Computed values

wurtzite GaN (P63mc), Ge on N's site, charge +1, spin 1, about C3v symmetry, nucleus: Ga with 3 N at 1.90 to 1.92 Å and 1 Ge at 2.35 Å, 2.35 Å from the atom with the most spin, mean of 3 alike by DD-PBE0 on HSE06 geometries (remark: the isotropic part lacks core polarization) -> isotropic hyperfine parameter a(⁶⁹Ga) 19.5 MHz, anisotropic part (A∥ − a_iso)/2 of the ⁶⁹Ga hyperfine interaction 26.7 MHz
ZnGaInO4 (P2/m, #10), nearest-neighbor Si_Ga–V_Zn pair, Ga and Zn ordered in rows, charge 0, spin 1/2, about C1 symmetry, nucleus: Ga with 4 O at 1.83 to 1.88 Å, 2.45 Å from the atom with the most spin by PBEsol on HSE06 geometries (remark: this charge is never the stable one; the isotropic part lacks core polarization) -> isotropic hyperfine parameter a(⁶⁹Ga) -33.8 MHz, anisotropic part (A∥ − a_iso)/2 of the ⁶⁹Ga hyperfine interaction 0.59 MHz
β-Ga2O3 (C2/m), Fe on Ga's site, charge 0, spin 5/2, on the Ga site with 6 O at a mean 2.00 Å, about Cs symmetry, nucleus: Ga with 4 O at 1.83 to 1.86 Å, 3.3 Å from the atom with the most spin, mean of 2 alike by DD-PBE0 on HSE06 geometries (remark: the isotropic part lacks core polarization) -> isotropic hyperfine parameter a(⁶⁹Ga) 4.88 MHz, anisotropic part (A∥ − a_iso)/2 of the ⁶⁹Ga hyperfine interaction 0.73 MHz
Si, nearest-neighbor Ga_Si–V_Si pair, charge 0, spin 1/2, about Cs symmetry, nucleus: Ga with 3 Si at 2.37 to 2.38 Å, part of the defect, 4.06 Å from the atom with the most spin by r²SCAN on HSE06 geometries (remark: rough, as it's sensitive to the k-mesh; the isotropic part lacks core polarization; in a test radical the isotropic part was over 25% off the all-electron value) -> isotropic hyperfine parameter a(⁶⁹Ga) -3.22 MHz, anisotropic part (A∥ − a_iso)/2 of the ⁶⁹Ga hyperfine interaction 3.71 MHz
GaAs, V_As center, charge 0, spin 1/2, about Cs symmetry, nucleus: Ga with 3 As at 2.50 to 2.63 Å and 1 Ga at 2.90 Å, 3.59 Å from the atom with the most spin, mean of 2 alike by HSE (remark: this charge is never the stable one; the isotropic part lacks core polarization) -> isotropic hyperfine parameter a(⁶⁹Ga) 252 MHz, anisotropic part (A∥ − a_iso)/2 of the ⁶⁹Ga hyperfine interaction 8.78 MHz
GaP, V_P center, charge -2, spin 1/2, about C2 symmetry, nucleus: Ga with 3 P at 2.41 to 2.57 Å and 1 Ga at 2.84 Å, with the most spin, mean of 2 alike by HSE (remark: this charge is never the stable one; the isotropic part lacks core polarization) -> isotropic hyperfine parameter a(⁶⁹Ga) 1503 MHz, anisotropic part (A∥ − a_iso)/2 of the ⁶⁹Ga hyperfine interaction 22.4 MHz
α-quartz SiO2 (P3221), C on Si's site next to Ga on Si's site, charge 0, spin 1/2, about C1 symmetry, nucleus: Ga with 4 O at 1.77 to 1.95 Å, part of the defect, 3.55 Å from the atom with the most spin by DD-PBE0 on HSE06 geometries (remark: the isotropic part lacks core polarization) -> isotropic hyperfine parameter a(⁶⁹Ga) 0.05 MHz, anisotropic part (A∥ − a_iso)/2 of the ⁶⁹Ga hyperfine interaction 0.40 MHz